* a-InGaZnO4 (cooling rate 270 K/ps), Zn atom (bonded to 4 O at 1.92 to 2.15 Å), undefected host, quenched structure no. 5: r2SCAN with semicore states (remark: such values missed their lab check; a learned potential made the glass) ⁶⁷Zn NMR quadrupolar coupling parameter C_Q 13.2 MHz
* gaseous BrO2⁻, singlet, anion of: bromine dioxide: ωB97X-D3(BJ) vibrational zero-point energy 0.115 eV
* the aqueous cleavage of the Si-N bond of Si(NH2)3-N(SiH3)2 (a cluster model of silicon nitride) by two HF, 3 further explicit waters, etchant at 1 mol/L, its parts already together, associative path: r2SCAN-D4/SMD//B3LYP-D4 (remark: this method missed its lab check) reactant-complex free energy at 25 °C, referenced to the free reactants -13.4 kJ mol⁻¹, free energy of the Si–F bond-forming transition state TS1 relative to the isolated reactants at 25 °C -2.9 kJ mol⁻¹, Gibbs energy change from the separated reactants to the first intermediate (adduct) at 25 °C -44.7 kJ mol⁻¹, Gibbs free energy of TS2 (2 H transfers) relative to the separated reactants at 25 °C -43.4 kJ mol⁻¹, relative Gibbs energy of the adduct INT2 (25 °C, separated reactants as zero) -66.2 kJ mol⁻¹, G(TS3, Si-F forming) − G(separated reactants) at 25 °C -57.7 kJ mol⁻¹
* surface reaction CH2CN_ads → CHCN_ads + H_ads on single-crystal Ni(111): optB88-vdW//rev-vdW-DF2 (remark: not checked against measurements) ΔE_rxn (species adsorbed separately) 0.18 eV
* single-layer MoS2 with an amorphous HfO2 overlayer, Hf atom (bonded to 8 O at 2.06 to 2.30 Å; 5.6 Å into the amorphous HfO2 from the interface) in a stack: r2SCAN ΔSCF on HSE06+D3(BJ) geometries (remark: atoms' shifts narrowly missed their lab check; one small model of the interface; the frozen core made Hf's shifts 21% too large in test molecules) EB − ⟨EB⟩ for Hf 4f (average taken inside the amorphous HfO2) 0.05 eV
* 8-cation-layer α-Al2O3(0001) slab (corundum, R-3c) in vacuum, (a, b, c) = (4.8, 4.8, 13.0) Å for indexing, 2:1 Cl-for-O exchange on both faces, 1 O replaced per face per 20 Å² cell: one-shot HSE06 on r2SCAN+rVV10 orbitals and geometries (remark: not checked against measurements; the k-mesh can miss a band edge) ionization energy averaged over both surfaces 9.52 eV, mean electron affinity of the two faces 2.73 eV, computed bandgap energy (counting any surface states) 6.78 eV
* gamma-indium monoselenide [R3m, no. 160], interstitial Cu atom (Cu_i): HSE06 + a hydrogenic model with r2SCAN's band mass (remark: a lower state may be missing; less sure for a partly filled d or f shell; this method missed its lab check) charge-state transition level (1+/0) referenced to the VBM 1.14 eV, charge-state transition level (1+/0) under the CBM 0.02 eV
* AlMe3 adsorbed on fluorinated bixbyite Y2O3(111), with 9.3 F per nm², non-dissociative adsorption, θ = 0.52 nm⁻²: r2SCAN+rVV10 (remark: not checked against measurements; one of several forms of this termination) ΔE_ads relative to ½ Al2(CH3)6(g) -1.64 eV
* (101)-oriented alpha-cristobalite SiO2 with 4.9 Q3 Si-OH surface sites per nm², band of the bend of OH bonded to Si (the lower in wavenumber of 2 such; one mode per cell) at the reacting site before the step O-H* + SiPh(OMe)3 → O-SiPh(OMe)2* + MeOH, supercell cross-section 1.6 nm²: DFT (PBEsol) (remark: such values missed their lab check in r2SCAN+rVV10) vibrational frequency in the harmonic approximation 922 cm-1
* amorphous phase of In-Ga-Zn-O with 2:1:2 cation stoichiometry, O atom (bonded to 2 In, 1 Ga and 1 Zn; 2.67 Å from the defect) at an O vacancy holding one H (charge -1; as H on metal; the missing O was bonded to 3 In; nearest metals In at 2.1 Å, In at 2.1 Å, In at 2.2 Å, Ga at 3.3 Å and In at 3.3 Å): DFT (r2SCAN) (remark: such values missed their lab check; a learned potential made the glass; metals trap two of the electrons, and in HSE06 such forms are almost never as stable as charge +1) ¹⁷O quadrupole coupling C_Q (eQV_zz/h) -2.76 MHz, quadrupole asymmetry parameter η 0.75
* bare W(110), reaction [C4H7O]* + Hf(NMe2)4 → NMe2* + [C4H7O]Hf(NMe2)3* (Hf(NMe2)4 = tetrakis(dimethylamido)hafnium) at a full inhibitor layer of butanal (bound by butanal → C4H7O* + ½ H2; 4.0 per nm²), less one molecule per cell,, 1.48 nm² cell, gas at 10 Pa: transition-state theory on r2SCAN+rVV10 (remark: not checked against measurements; the product can fall back, so it assumes a further step that takes 1 s; with estimated vibrations) common logarithm of the net per-site reaction rate in s⁻¹ at 150 °C, competition from other reactions ignored -9.0, common logarithm of the net per-site reaction rate in s⁻¹ at 250 °C, competition from other reactions ignored -10.9, common logarithm of the net per-site reaction rate in s⁻¹ at 350 °C, competition from other reactions ignored -12.3
* otherwise H-covered Si0.25Ge0.75(001)-2×1, band of the antisymmetric Ge-H stretch of GeH3 bonded to Si (4 modes per cell) at the reacting site after the step Ge2H6(g) → GeH3* + GeH3* (at the two atoms of one dimer (bare Si and bare Si)), 2.5 nm² cell: rev-vdW-DF2 (remark: the product may have lower forms) mean internuclear distance r of the bonds taking part in the stretch 1.542 Å
* the reaction cyclo[CH(SiCl3)CHCHCHCH]* → (Cp)* + SiCl3* on Ni/Si-terminated NiSi(010) (axes b < a < c): RPBE//rev-vdW-DF2 energy barrier for the surface reaction from the adsorbed initial state 2.00 eV, transition-state energy relative to the gas-phase reactant 1.22 eV
* pseudomorphic W on Rh(111): RPBE (remark: the same calculation in r2SCAN+rVV10 missed its lab check on wetting) formation energy per atom of monolayer 1 relative to the unstrained bulk metal (negative = wetting) 0.39 eV, formation energy per atom of monolayer 2 relative to the unstrained bulk metal 0.38 eV, formation energy per atom of monolayer 3 relative to the unstrained bulk metal 0.48 eV, first-monolayer wetting energy per unit area relative to the bulk metal (negative = wetting) 0.98 J/m2, first-layer binding energy per atom with respect to isolated gas-phase atoms (positive if bound) 7.26 eV, ΔE_bury per atom (first ML beneath one substrate layer) -0.97 eV
* reactant complex of the gas-phase reaction Al(CH3CH(CH3)O)(CH3)2 + cyclo[OSiH2OSiH2OSiH2OSiH2] → Al(OSiH2OSiH2OSiH2OSiH2CH3)(CH3CH(CH3)O)(CH3), singlet; second reactant: a molecular model of a siloxane ring of four Si; surface modeled: silica: PBE0-D3(BJ)//ωB97X-D3(BJ) (remark: not checked against measurements) ΔH(298 K) relative to separated reactants -99.1 kJ mol⁻¹
* SiCO glass without hydrogen (carbon content 9 at.%, represented by Si42C10O64), one CO2 molecule, at rest in the deepest energy well of a single cell, centered 2.9 Å from the closest atom of the undisturbed matrix, with a closest contact of 2.88 Å between C and O: r2SCAN+rVV10 (remark: the glass is a bond-switching model; for the intact gas, which may also react with the glass) ω_harm of the guest (7th highest mode, fixed host) 70 cm-1, ω_harm of the guest (8th highest mode, fixed host) 60 cm-1, ω_harm of the guest (9th highest mode, fixed host) 50 cm-1
* gas-phase dissociative ionization e⁻ + 1-C6H12 → CH2CHCH2CH2CH2⁺ (rearranged) + CH3 + 2 e⁻, parent molecule: 1-hexene: B2GP-PLYP-D3(BJ)//ωB97X-D3(BJ) (remark: this method's mean absolute error is over its lab check's limit) 0 K thermochemical threshold energy 10.42 eV
* Ag (elemental silver) [Fm-3m, no. 225], unsupported nanowire of diameter 1.51 nm with its axis along [110], made, 30 atoms/cell: DFT (r2SCAN) proportion of bulk bonds up to 3.48 Å long missing from the unrelaxed as-cut structure 17 %, fraction of atoms with CN < CN_bulk in the ideal bulk-truncated structure 53 %
* W2N (ditungsten nitride) [I41/amd, no. 141], Ta diffusion by exchange with a vacancy, occupying the W lattice site, associated with a missing W atom: optB86b-vdW on r2SCAN geometries (remark: not checked against measurements; may be off by 1 eV or more, as the host rearranges round the W vacancy; the host's order may not be its lowest; a lower path may be missing; activation energies built on it missed their lab check) migration barrier Em (∥ [100]) 5.44 eV, upper bound on the 3D migration barrier 6.01 eV, energy of the highest solute–vacancy exchange transition state above the lowest-energy solute–vacancy pair 4.86 eV
* amorphous TiO2 with 4.1×10¹⁴ OH/cm², TiCl4 adsorbed on a full inhibitor layer of bis(dimethylamino)dimethylsilane (bound by SiMe2(NMe2)2 + H* → SiC4H12N* + C2H7N; 2.0 per nm²), less one molecule per cell,, simulation cell cross-section 1.46 nm²: rev-vdW-DF2//r2SCAN+rVV10 (remark: not checked against measurements; one patch of a glass that a learned potential made) ΔE_ads for the molecularly adsorbed state (negative = stable) -0.84 eV
* gaseous SiO(OH)2⁺, doublet, cation of: dihydroxooxosilicon: ωB97X-D3(BJ) vibrational zero-point energy 0.850 eV, lowest harmonic vibrational wavenumber 257 cm-1, highest harmonic vibrational frequency 3847 cm-1
* Ti(CH3NCH2)(N(CH3)2)Cl2 adsorbed on Si/Ti-terminated C54-TiSi2(131) (axes a < b < c): r2SCAN+rVV10//rev-vdW-DF2 (remark: the same calculation in rev-vdW-DF2 missed its lab check) formation energy E_f with respect to solid titanium and gaseous CH4, NH3, HCl and H2 -3.03 eV
* NiAl (nickel monoaluminide) [Pm-3m, no. 221], N at a vacancy trap on the Al sublattice, N neighbors: 2 Ni + 3 Al, one Ni relocated (Ni site → Al site), incl. vacancy formation energy, μ(N) from NH3 (reactant) and H2 (product), μ(Al) from elemental Al: r2SCAN+rVV10 on rescaled r2SCAN geometries (remark: not checked against measurements) solution energy E_sol excluding zero-point energy 3.55 eV, ΔE_sol (with r2SCAN ZPE correction) 3.13 eV
* [BiCl5(H2O)]2− in water, singlet octahedral complex: ωB97M-V/SMD//B3LYP-D4 with no outer waters lowest Bi–Cl WBI 0.42, WBI_max(Bi–Cl) 0.56, Bi–OH2 Wiberg bond index 0.14